O_i in a-InGaZnO₄, at a site where it rests at charge 0 as a peroxide ion, with O bonded to Ga at 2.00 Å, Zn at 2.28 Å, and O bonded to Ga at 1.93 Å, Zn at 2.14 Å, In at 2.43 Å by HISS (remark: a learned potential made the glass; not checked against measurements, and a related check on crystals missed; one site in one model) → transition level below conduction band (0/-2) 1.34 eV
3R-MoS2 [R3m], La on Mo's site by DD-RSH-CAM (remark: may be too deep; less sure for a partly filled d or f shell; a charge may not be stable; this method missed its lab check) → transition level below conduction band (-2/-3) 0.25 eV